Calculated properties

At the DFT-r2SCAN level, B on Si's site next to Sc on Si's site in 4H-SiC (P63mc) (4H polytype, charge -1, Cs symmetry, local vibrational mode: the 4th highest of 4, mostly of atoms other than the defect's B, in a phonon gap) (remark: its lab check passed, but had no case like this) shows an isotopic shift Δν in the harmonic approximation (¹⁰B relative to ¹¹B at the B atom of the defect) of 2.2 cm⁻¹. At the DFT-r2SCAN level, a vacant hafnium site next to a silicon substitutional on hafnium in HfO2 (Pca21, #29) (charge -4, C1 symmetry, local vibrational mode: the 2nd highest of 3, mainly a stretch of O-Si) (remark: its lab check passed, but had no case like this) shows a harmonic vibrational frequency shift on substituting ³⁰Si for the defect's ²⁸Si of -8.7 cm⁻¹ and a harmonic wavenumber shift Δν for ¹⁸O-for-¹⁶O substitution at one oxygen atom 1.65 Å from the defect's silicon of -19.7 cm⁻¹. At the DFT-r2SCAN level, a hydrogen interstitial defect next to a boron substitutional on indium in InP (charge +1, C3v symmetry, local vibrational mode: the 8th highest of 10, in a phonon gap) (remark: its lab check passed, but had no case like this) shows an isotopic shift Δν in the harmonic approximation (¹⁰B relative to ¹¹B at the B atom of the defect) of 1.5 cm⁻¹. At the DFT-r2SCAN level, a zirconium substitutional on lanthanum next to an aluminum substitutional on lanthanum in A-type La2O3 (charge -1, C1 symmetry, local vibrational mode: the 4th highest of 4 found about its light atoms, mainly a stretch of O-Al) (remark: its lab check passed, but had no case like this) shows a harmonic wavenumber shift Δν for ¹⁸O-for-¹⁶O substitution at one oxygen atom 1.82 Å from the defect's aluminum of -15.8 cm⁻¹. According to DFT-r2SCAN, B on Ga's site next to interstitial N in wurtzite GaN (P63mc) (charge -1, Cs symmetry, local vibrational mode: the 6th highest of 10, in a phonon gap) (remark: its lab check passed, but had no case like this) has an isotopic shift Δν in the harmonic approximation (¹⁰B relative to ¹¹B at the B atom of the defect) of 3.1 cm⁻¹ and a harmonic ¹⁴N → ¹⁵N isotope shift for the defect N atom of -3.9 cm⁻¹. According to DFT-r2SCAN, a vacant yttrium site next to a nitrogen substitutional on oxygen in C-type Y2O3 (charge +4, C1 symmetry, local vibrational mode: the 4th highest of 6) (remark: its lab check passed, but had no case like this) has a harmonic ¹⁴N → ¹⁵N isotope shift for the defect N atom of -19.5 cm⁻¹. At the DFT-r2SCAN level, a zinc substitutional on gallium next to a nitrogen substitutional on oxygen in beta-Ga2O3 (C2/m, #12) (charge +3, at a 4-fold site of Ga and a 3-fold site of O, C1 but nearly Cs symmetry, local vibrational mode: the 2nd highest of 2, an asymmetric O-N-O stretch) (remark: its lab check passed, but had no case like this; may lie within the host's longitudinal optical band) shows a harmonic ¹⁴N → ¹⁵N isotope shift for the defect N atom of -12.7 cm⁻¹. According to DFT-r2SCAN, a lithium interstitial defect next to a silver substitutional on zinc in ZnO (charge +1, Cs symmetry, local vibrational mode: the highest of 5) (remark: its lab check passed, but had no case like this) has a harmonic frequency shift on replacing the defect's ⁷Li with ⁶Li of 41.3 cm⁻¹.